Computed values

triclinic ordered Cu2GeSTe0.5Se1.5 (space group P1, triclinic) was studied in PET-OMat-S (machine-learned potential), where its bulk modulus equals 61 GPa.
Within PBEsol, monoclinic ordered Rb2Se0.25S0.25Te0.5 (space group P2/m, monoclinic) is found to have a bulk modulus of 15 GPa.
trigonal ordered Ba0.75Sr0.25Si2 (space group P-3m1, trigonal) was studied in PET-MAD-S 1.6 (machine-learned potential), where its bulk modulus equals 51 GPa.
TaNb2As (space group I-4) was studied in PET-OMAD-S (machine-learned potential), where its bulk modulus equals 182 GPa.
monoclinic Nb6CP2 (space group C2/m, monoclinic) was studied in PBEsol, where its bulk modulus equals 225 GPa.
monoclinic Ta2Nb2Ru5Co (space group Cm, monoclinic) was studied in PET-OMat-S (machine-learned potential), where its bulk modulus equals 242 GPa.
cubic Y3Fe4Ga4 (space group I-43m, cubic) was studied in PBEsol, where its bulk modulus equals 99 GPa.
Within rev-vdW-DF2, tetragonal SbH4I (space group P4/nmm, tetragonal) is found to have a bulk modulus of 16 GPa.
trigonal HfZrCN (space group P3m1, trigonal) was studied in PET-OMat-S (machine-learned potential), where its bulk modulus equals 229 GPa.
Ti2Ni2Ga (space group P4/mbm) was studied in MACE-MPA-0 (machine-learned potential), where its bulk modulus equals 142 GPa.
BaSrTl2I6 (space group R3) was studied in SevenNet-l3i5 (machine-learned potential), where its bulk modulus equals 13 GPa.
hexagonal Mg3Ir2RhIn3 (space group P-62m, hexagonal) was studied in SevenNet-0 (machine-learned potential), where its bulk modulus equals 96 GPa.
orthorhombic Nb2Pt3 (space group Immm, orthorhombic) was studied in PBEsol, where its bulk modulus equals 260 GPa.
Within SevenNet-0 (machine-learned potential), trigonal RbScHgF6 (space group P312, trigonal) is found to have a bulk modulus of 24 GPa.
Within PBEsol, tetragonal La4Ag3Cu (space group P4/mmm, tetragonal) is found to have a bulk modulus of 58 GPa.
orthorhombic SrEuMg2Bi4 (space group Cmcm, orthorhombic) was studied in MACE-MPA-0 (machine-learned potential), where its bulk modulus equals 32 GPa.